Computed values

Calculations on Cu on Si's site in Si2N2O [Cmc21] (charge 0, spin 3/2, about C1 symmetry, nucleus: Si with 1 O at 1.62 Å and 3 N at 1.71 to 1.73 Å, 3.16 Å from the atom with the most spin) with DD-PBE0 on HSE06 geometries yield a spin density integrated over the atom's Voronoi cell of 0.001 electrons.
Calculations on an unsupported (110) film with a thickness of 1.41 nm, made of cubic columbium [Im-3m, no. 229] (d = 6 ML, current parallel to [001], T = 300 K) with RPBE on rescaled r²SCAN geometries (remark: not checked against measurements) yield a ballistic electrical conductance per unit width with a rigid -0.2 eV shift of the Fermi level of 33.4 G₀/nm, a ballistic electrical conductance per unit width with a rigid -0.1 eV shift of the Fermi level of 31.5 G₀/nm, a ballistic electrical conductance per unit width with a rigid +0.1 eV shift of the Fermi level of 28.5 G₀/nm and a ballistic electrical conductance per unit width with a rigid +0.2 eV shift of the Fermi level of 26.2 G₀/nm.
With LAK on r²SCAN geometries, we obtain for an O atom (neighbours Zn at 1.93 Å (which has 4 O), Zn at 1.96 Å (4 O), In at 2.06 Å (5 O), Zn at 2.23 Å (4 O); 2.31 Å from the defect) at interstitial H (charge 0; as H on metal; nearest metals Zn at 1.7 Å, Zn at 1.9 Å, Zn at 2.5 Å, Zn at 3.1 Å and Zn at 3.1 Å) in amorphous In-Zn oxide (In:Zn = 1:1) (remark: a learned potential made the glass; the structure isn't a minimum in HSE06; this form is never the stable one in HSE06) a site-projected s spin magnetisation (PAW sphere) of 0.006 electrons and a l = 1 projected spin population in the atom's PAW augmentation sphere of 0.079 electrons.
Calculations on the elementary step HCN* + * → CH* + N* on Ir(111) with harmonic transition-state theory on r²SCAN+rVV10//rev-vdW-DF2 (remark: the same calculation in rev-vdW-DF2 missed its lab check on barriers) yield a log10 k_fwd (s⁻¹) at 200 °C of 4.3, a log10 k_fwd (s⁻¹) at 300 °C of 5.8, a log10 k_fwd (s⁻¹) at 400 °C of 6.9, a log10(k_rev/s⁻¹) at 300 °C, per site at unit coverages of -2.8 and a log10 of the reactive sticking probability at 300 °C of 0.0.
Calculations on hcp Ru (11-23)[1-100] symmetric tilt grain boundary containing O (1 solute atom per 0.83 nm²) with r²SCAN (remark: this method missed its lab check) yield a segregation energy at the most stable site, relative to an interstitial site in bulk Ru (negative = favorable segregation) of -1.72 eV.
With r²SCAN, we obtain for wurtzite Al0.67Sc0.33N containing 16.7 at.% lanthanum relative to total cations (fully relaxed, single Al24Sc16La8N48 SQS) (remark: the same calculation in HSE06 missed its lab check) a theoretical band gap (counting any defect levels) of 2.5 eV.
With one-shot HSE06 on r²SCAN+rVV10 orbitals and geometries, we obtain for a slab model of the monoclinic HfO2 (-111) surface (P21/c, free-standing, 8 cation layers) (without adsorbed species) (remark: not checked against measurements) a surface energy γ (mean of both faces) of 1.1 J/m² and a relative energy ΔE referenced to monoclinic P21/c bulk of 191.8 meV per cation.
Calculations on an isolated neutral C–Pd atom pair (lowest state identified, spin-unrestricted SCF) with scalar-relativistic r²SCAN yield a net number of unpaired spins at a separation of 0.15 Å of 2, a net number of unpaired spins at a separation of 0.2 Å of 2, a net number of unpaired spins at a separation of 0.25 Å of 2, a net number of unpaired spins at a separation of 0.3 Å of 2, a net number of unpaired spins at a separation of 0.35 Å of 2 and a net number of unpaired spins at a separation of 0.4 Å of 2.